crystal & space group & case & theory & result \\
\hline
Mn4FeAl5 & P4/mmm & - & HSE06 hybrid DFT & density of states within about 0.2 eV of the Fermi level 0.396 states/eV per atom; spin polarisation near the Fermi level -33.61 %; largest spin moment on one atom 3.529 μB \\
Pb$_2$CGe & R3m, #160 & (11$\bar{2}$0) slab, 4.0 Å film & DFT (PBEsol) & electron affinity 4.00 eV \\